Calculated properties

V2Al3 (space group P4132) was studied in HSE06, where its mean density of states in a window of roughly ±0.4 eV centred on E_F equals 0.474 states/eV per atom.